First-principles data

formula  system  functional  remark  result
TiI4 adsorbed on α-cristobalite SiO2(101) with 2.4 OSiMe3 and 2.4 OH per nm²  coverage 0.61 per nm², intact  RPBE-D3//r2SCAN+rVV10  not checked against measurements; distant slab atoms move, so it may depend on the cell's size; one of several forms of this termination  adsorption energy (negative if bound) -0.56 eV
octafluorocyclobutane adsorbed on bare bixbyite In2O3(111)  not dissociated, surface concentration 0.56E14 cm-2  HSE06-D3//r2SCAN+rVV10  not checked against measurements  adsorption energy (negative if bound) -0.47 eV
Hf(NEtMe)4 adsorbed on Si(110), with one H on each top Si atom  not dissociated, surface concentration 0.60E14 cm-2  RPBE-D3//r2SCAN+rVV10  not checked against measurements  adsorption energy (negative if bound) -0.66 eV
SiO adsorbed on Si-precovered Ru(0001) with 15.7 Si atoms per nm²  periodic surface cell of 1.02 square nanometres  rev-vdW-DF2  this method missed its lab check on clean surfaces; the layer is metastable  adsorption energy (negative if bound) -2.70 eV; change in adsorption energy from the clean surface (positive if weaker) 0.09 eV